DFT results

formula, symmetry, system, functional, remark, result
CuCdS2, P-4m2, -, LDA, -, average volume per atom 19.8 Å3/atom
trigonal ordered Ga0.5Al0.5N, P3m1, -, r2SCAN, without LO-TO splitting, maximum zone-center phonon frequency (no LO-TO splitting) 723 cm⁻¹
AgPd2Sn, Pmm2, -, PBEsol, -, enthalpy of formation -0.35 eV/atom
delafossite AgTaN2, -, under biaxial strain of +0.5% in the (11-20) plane, PBE, -, hole conductivity effective mass (directional harmonic mean) 0.338 m0; energy relative to the unstrained structure 0.786 meV/atom; average in-plane stress (tensile positive) 1.990 GPa
hexagonal LiLu2ZnIn2, P-6m2, -, PET-OMat-S (machine-learned potential), -, lowest optical-branch frequency at the BZ center (negative for an imaginary mode) -34.36 cm⁻¹
rhombohedral Li6TeO6, R-3, under biaxial strain of +2.4% in the (0001) plane, HSE06@PBE, -, calculated band gap 4.77 eV
trigonal PdNi6Cu2Sn3, P-3m1, under 4.5 GPa pressure, PET-MAD-S 1.6 (machine-learned potential), -, average volume per atom 12.9 Å3/atom
cubic Fe, Fm-3m, ferromagnetic configuration, r2SCAN+rVV10, -, electronic DOS in a window of about ±0.4 eV centered on the Fermi energy 0.864 states/eV per atom; spin polarization ratio near the Fermi energy -69.78 %